Simulation summary

Ta7W [#12]
functional: SG4
N(E) within ~0.2 eV of EF: 1.135 states/eV per atom

Ti3Au2In [#123], at 4 GPa
functional: DFT (PBEsol)
volume change: -2.700 %

Cs2Sc2Bi2S [#139]
functional: PET-MAD-S 1.6 (machine-learned potential)
average volume per atom: 36 Å³/atom

Sr2CdH6 [#164]
functional: DFT (LDA)
elastic modulus C13: 31.46 GPa
elastic modulus C33: 102.6 GPa
elastic modulus C44: 43.49 GPa
Poisson's ratio (Voigt–Reuss–Hill average): 0.219
longitudinal wave speed cL in a polycrystal: 4.817 km s⁻¹
transverse elastic wave velocity in the polycrystal: 2.890 km s⁻¹

Ba2DyBiO6 [Fm-3m], at 8 GPa
functional: DFT (PBEsol)
magnetization M: 0.5 Bohr magnetons per atom

MgSc2Ir [#123]
functional: PET-OMat-S (machine-learned potential)
elastic modulus C44: 53.84 GPa
Poisson's ratio (Voigt–Reuss–Hill average): 0.318
longitudinal wave speed cL in a polycrystal: 3.862 km s⁻¹
transverse elastic wave velocity in the polycrystal: 1.997 km s⁻¹
Debye temperature from elastic constants: 243.5 K

CaSn2Bi2 [P63/mmc]
functional: DFT (r2SCAN)
average volume per atom: 38 Å³/atom

Mg3Cd2HgSe6 [#156], at 2 GPa
functional: ωB97X
calculated direct gap Eg,dir: 5.973 eV